## ordered Ti$_{3}$Ge$_{0.5}$Si$_{0.5}$ [P-6m2, #187]
r²SCAN results
average DOS within approximately ±0.2 eV of the Fermi level: 0.828 states/eV per atom

## Ag$_{3}$As$_{11}$ [Cm, #8], (001) in-plane biaxial strain of +2%, no out-of-plane cell relaxation
r²SCAN results
remark: doubtful: a label or description may not fit the structure that was computed
average of the two in-plane principal stresses (tension taken as positive): 1.683 GPa

## AlIn$_{3}$P$_{3}$Sb [Pm, #6], uniaxial strain ∥ [100]: -1.2%
r²SCAN results
longest In–neighbour distance in the first coordination sphere: 2.789 Å
avg. transverse strain ε$_{T}$: 0.415 %

## Ni$_{2}$B [P-62m, #189]
MACE-MPA-0 (machine-learned potential) results
elastic stiffness coefficient c$_{44}$: 158.9 GPa
Hill-averaged Poisson ratio: 0.357
longitudinal sound velocity v$_{l}$ (polycrystalline): 6.440 km s⁻¹
polycrystalline transverse sound velocity: 3.033 km s⁻¹
θ$_{D}$ from elastic constants: 490.5 K